DFT (r2SCAN) run on Pd₂Sc₂O₇ (#227), evaluated at temperature T = 300 K finished: 3rd-order/2nd-order force ratio in percent for thermal displacements with classical statistics = 12, percent 4-phonon contribution to τ⁻¹ of heat-carrying phonons = 6, percent of lattice heat conduction due to interband phonon tunneling = 5
DFT (r2SCAN) run on La3InO6 (Cmc21) finished: largest linear electro-optic coefficient = 2.71 pm/V, maximum electro-optic figure of merit n³r = 24.6 pm/V, largest electro-optic n³r normalised to the permittivity along the field = 1.42 pm/V
r2SCAN+rVV10 run on Pb2PdBr6 (P21/c) finished: Br a-axis RMS displacement at 298 K = 0.138 Å, root-mean-square displacement of bromine atoms along b at 298 K = 0.152 Å, root-mean-square displacement of bromine along the c axis at 298 K = 0.161 Å
r2SCAN+U run on AgCr(PO₄)₂ (#2), evaluated at temperature T = 300 K finished: 50% thermal conductivity accumulation frequency = 71 1/cm, 90% thermal conductivity accumulation frequency = 265 1/cm